DFT results

Hf2Gd2O7 in No. 227 | r2SCAN meta-GGA | elastic constant (C11): 322 GPa | elastic constant (C12): 112 GPa | elastic constant (C44): 99.3 GPa
Na2CePaS4 in P2/m | r2SCAN meta-GGA | electrons per atom (filled shells, S 3p): 4.7 | band centre from the Fermi level (filled shells, S 3p): -4.17 eV
AuY4CSb in No. 63 | r2SCAN meta-GGA | band centre from the Fermi level (filled shells, Sb 5s): -9.80 eV | electrons per atom (filled shells, Sb 5p): 3.9 | band centre from the Fermi level (filled shells, Sb 5p): -2.97 eV
Zn2Ir4FeTi in No. 123 | r2SCAN with spin–orbit coupling | magnetic anisotropy constant: -5.98 MJ/m³ | magnetic anisotropy energy: -4.1 meV per magnetic atom | spin magnetisation: 0.46 T
Np2ThF11 in No. 72 | r2SCAN+U | volume: 18.3 Å³/atom
AlZr4C2S in No. 187 | r2SCAN meta-GGA | interband ε2 (0.5 eV): 43 | interband ε2 (0.75 eV): 35 | interband ε2 (1 eV): 28 | interband ε2 (1.25 eV): 24 | interband ε2 (1.5 eV): 22 | interband ε2 (2 eV): 14
Ga2Pt2La in No. 129 | r2SCAN meta-GGA | interband ε2 (0.5 eV): 76 | interband ε2 (0.75 eV): 50 | interband ε2 (1 eV): 42 | interband ε2 (1.25 eV): 23 | interband ε2 (1.5 eV): 15 | interband ε2 (2 eV): 12
Sr3TeO4I2 in No. 38 | r2SCAN shifted to the HSE06 gap | refractive index at long wavelengths: 1.96 | electronic permittivity: 3.84 | refractive index at 589 nm: 2.01 | birefringence at long wavelengths: 0.101 | birefringence at 589 nm: 0.109 | Abbe number: 28
Cr2EuNaO8 in No. 119 | r2SCAN meta-GGA | bulk modulus: 72 GPa
Ga3Pt2Mg3 in No. 63 | r2SCAN meta-GGA | colour CIELAB (L*): 87 | colour CIELAB (a*): -3 | colour CIELAB (b*): 12 | colour CIELAB (C*): 13
Fe2BiO in I41/amd | r2SCAN meta-GGA | log moment slope with log volume: 0.57 | hydrostatic bulk modulus: 83.5 GPa
RuZr3 in No. 123 | r2SCAN meta-GGA | permittivity at 633 nm (ε1): 3.3 | permittivity at 633 nm (ε2): 24
Y3MnInS7 in P63 | r2SCAN meta-GGA | field gradient Vzz (Y): -5.72 ×10²¹ V/m² | field gradient's asymmetry (Y): 0.10 | field gradient Vzz (Mn): -0.064 ×10²¹ V/m² | field gradient's asymmetry (Mn): 0.00 | quadrupole coupling size (Mn): 0.511 MHz | highest NQR line (Mn): 0.153 MHz
La2TaRh3As4 in P-4m2 | r2SCAN meta-GGA | resistivity times mean free path along worst axis: 104 ×10⁻¹⁶ Ω m² | spin polarisation of current: 1 %
C22H24O8 in No. 2 | HSE06 hybrid DFT | calculated least direct gap: 4.17 eV | calculated band gap with spin-orbit coupling: 4.09 eV
In4NiCa in No. 63 | r2SCAN meta-GGA | colour CIELAB (L*): 84 | colour CIELAB (a*): 1 | colour CIELAB (b*): 2 | colour CIELAB (C*): 2